Computed values

The (10-10) face of NiPd [P-3m1] (slab thickness = 9.3 Å) was studied in DFT-PBE, where its magnetization M equals 0.5 μ_B/atom.